Simulation summary

RhAgSrH6 [F-43m]
functional: DFT-LDA
calculated lowest direct bandgap: 3.055 eV

B2CS [I-42d]
functional: HSE
calculated lowest direct bandgap: 2.237 eV